Sc4Co3Pt (Pmmm, orthorhombic) / r2SCAN / mean Bader charge on scandium atoms 1.49 e / mean Bader charge on cobalt atoms -1.34 e / mean Bader charge on platinum atoms -1.94 e
MnRhTeO6 (P-31c, trigonal) / r2SCAN+U / mean Bader charge on manganese atoms 1.73 e / mean Bader charge on rhodium atoms 1.58 e / mean Bader charge on tellurium atoms 3.35 e / mean Bader charge on oxygen atoms -1.11 e
C2H3N3S (P21/c) / r2SCAN+rVV10 / mean Bader charge on carbon atoms 0.77 e / mean Bader charge on hydrogen atoms 0.38 e / mean Bader charge on nitrogen atoms -0.98 e / mean Bader charge on sulfur atoms 0.25 e
CaYbZn4 (Imm2, orthorhombic) / r2SCAN / mean Bader charge on calcium atoms 1.35 e / mean Bader charge on ytterbium atoms 1.33 e / mean Bader charge on zinc atoms -0.67 e
Ba4YNp3O12 (C2/m) / r2SCAN+U / mean Bader charge on barium atoms 1.58 e / mean Bader charge on yttrium atoms 2.21 e / mean Bader charge on neptunium atoms 2.52 e / mean Bader charge on oxygen atoms -1.34 e
Ba8AsP3I4 (R-3m, rhombohedral) / r2SCAN+rVV10 / mean Bader charge on barium atoms 1.36 e / mean Bader charge on arsenic atoms -1.87 e / mean Bader charge on phosphorus atoms -1.90 e / mean Bader charge on iodine atoms -0.82 e
LiMg2Ir (Fm-3m, cubic) / r2SCAN / mean Bader charge on lithium atoms 0.84 e / mean Bader charge on magnesium atoms 1.50 e / mean Bader charge on iridium atoms -3.83 e
Fe3Co4Ge2 (P-3m1) / r2SCAN / mean Bader charge on iron atoms 0.32 e / mean Bader charge on cobalt atoms -0.16 e / mean Bader charge on germanium atoms -0.17 e
Na4Ce3NpS8 (R-3m, rhombohedral) / r2SCAN / mean Bader charge on sodium atoms 0.87 e / mean Bader charge on cerium atoms 1.87 e / mean Bader charge on neptunium atoms 1.90 e / mean Bader charge on sulfur atoms -1.37 e
IrCuCdH6 (C2, monoclinic) / r2SCAN / mean Bader charge on iridium atoms 0.08 e / mean Bader charge on copper atoms 0.49 e / mean Bader charge on cadmium atoms 0.79 e / mean Bader charge on hydrogen atoms -0.23 e
La2PdCu3 (Fmmm, orthorhombic) / r2SCAN / mean Bader charge on lanthanum atoms 1.48 e / mean Bader charge on palladium atoms -1.13 e / mean Bader charge on copper atoms -0.61 e
Ac2MnCrO6 (Cmmm, orthorhombic) / r2SCAN+U / mean Bader charge on manganese atoms 1.82 e / mean Bader charge on chromium atoms 1.84 e / mean Bader charge on actinium atoms 2.28 e / mean Bader charge on oxygen atoms -1.37 e
La2RhGa3 (Cm, monoclinic) / r2SCAN / mean Bader charge on lanthanum atoms 1.39 e / mean Bader charge on rhodium atoms -1.29 e / mean Bader charge on gallium atoms -0.50 e
Sc5HfSb6 (C2/m, monoclinic) / r2SCAN+rVV10 / mean Bader charge on scandium atoms 1.57 e / mean Bader charge on hafnium atoms 1.63 e / mean Bader charge on antimony atoms -1.58 e
Y6RuRh5 (Cmmm) / r2SCAN / mean Bader charge on yttrium atoms 1.60 e / mean Bader charge on ruthenium atoms -1.60 e / mean Bader charge on rhodium atoms -1.59 e
(H3O)BePO4 (Pna2_1, orthorhombic) / r2SCAN / mean Bader charge on beryllium atoms 1.78 e / mean Bader charge on hydrogen atoms 0.67 e / mean Bader charge on phosphorus atoms 3.91 e / mean Bader charge on oxygen atoms -1.54 e
LiCu2O3 (Pmmn, orthorhombic) / r2SCAN / mean Bader charge on lithium atoms 0.90 e / mean Bader charge on copper atoms 1.20 e / mean Bader charge on oxygen atoms -1.10 e
YIr2Si (I4_1/amd, tetragonal) / r2SCAN / mean Bader charge on yttrium atoms 1.86 e / mean Bader charge on iridium atoms -1.63 e / mean Bader charge on silicon atoms 1.40 e
La6SeS5 (C2/m, monoclinic) / r2SCAN+rVV10 / mean Bader charge on lanthanum atoms 1.57 e / mean Bader charge on selenium atoms -1.49 e / mean Bader charge on sulfur atoms -1.58 e
NaGaCl3 (P2_1/m, monoclinic) / r2SCAN+rVV10 / mean Bader charge on sodium atoms 0.89 e / mean Bader charge on gallium atoms 1.14 e / mean Bader charge on chlorine atoms -0.68 e
GaTiVO6 (P4_2nm, tetragonal) / r2SCAN / mean Bader charge on gallium atoms 2.05 e / mean Bader charge on titanium atoms 2.37 e / mean Bader charge on vanadium atoms 2.41 e / mean Bader charge on oxygen atoms -1.14 e
Cr2MoO8 (Cm, monoclinic) / r2SCAN+U+rVV10 / mean Bader charge on chromium atoms 2.17 e / mean Bader charge on molybdenum atoms 2.90 e / mean Bader charge on oxygen atoms -0.90 e
Zr4Ta3 (P6/mmm, hexagonal) / r2SCAN / mean Bader charge on zirconium atoms 0.68 e / mean Bader charge on tantalum atoms -0.90 e
Tl2ZnPdF6 (P4/mmm) / r2SCAN / mean Bader charge on thallium atoms 0.89 e / mean Bader charge on zinc atoms 1.51 e / mean Bader charge on palladium atoms 1.29 e / mean Bader charge on fluorine atoms -0.77 e
TaWTe4 (Pmn21) / r2SCAN+rVV10 / mean Bader charge on tantalum atoms 1.21 e / mean Bader charge on tungsten atoms 0.54 e / mean Bader charge on tellurium atoms -0.44 e
W7MoSe16 (P-6m2, hexagonal) / r2SCAN+rVV10 / mean Bader charge on tungsten atoms 1.17 e / mean Bader charge on molybdenum atoms 1.05 e / mean Bader charge on selenium atoms -0.58 e
Mg3RhAg2 (P-3m1, trigonal) / r2SCAN / mean Bader charge on magnesium atoms 1.57 e / mean Bader charge on rhodium atoms -1.99 e / mean Bader charge on silver atoms -1.36 e
CrNiPd2 (P4/mmm, tetragonal) / r2SCAN / mean Bader charge on chromium atoms 0.97 e / mean Bader charge on nickel atoms 0.04 e / mean Bader charge on palladium atoms -0.51 e
K2Zn2O3 (P2_1/c, monoclinic) / r2SCAN / mean Bader charge on potassium atoms 0.81 e / mean Bader charge on zinc atoms 1.22 e / mean Bader charge on oxygen atoms -1.35 e
CsBe2PH2 (Cmcm) / r2SCAN / mean Bader charge on cesium atoms 0.80 e / mean Bader charge on beryllium atoms 1.63 e / mean Bader charge on phosphorus atoms -2.31 e / mean Bader charge on hydrogen atoms -0.87 e
AmCl3 (P6_3/m, hexagonal) / r2SCAN / mean Bader charge on americium atoms 2.05 e / mean Bader charge on chlorine atoms -0.68 e
AgCuO2 (P6_3/mmc, hexagonal) / r2SCAN+U / mean Bader charge on silver atoms 0.56 e / mean Bader charge on copper atoms 1.41 e / mean Bader charge on oxygen atoms -0.99 e